Within r²SCAN+U shifted to the HSE06 gap, TiCoY₂O₆ (space group P2₁/c) is found to have a refractive index extrapolated to infinite wavelength of 2.15, an electronic dielectric constant of 4.61, a n(589 nm) of 2.21, a birefringence Δn at long wavelengths of 0.059, a birefringence Δn at 589 nm of 0.070 and an Abbe's number of 25.

BiReO₆H₂ (space group P1) was studied in r²SCAN shifted to the HSE06 gap with spin–orbit coupling, where its refractive index extrapolated to infinite wavelength equals 2.28, its electronic dielectric constant equals 5.18, its n(589 nm) equals 2.41, its birefringence Δn at long wavelengths equals 0.246, its birefringence Δn at 589 nm equals 0.298 and its Abbe's number equals 12.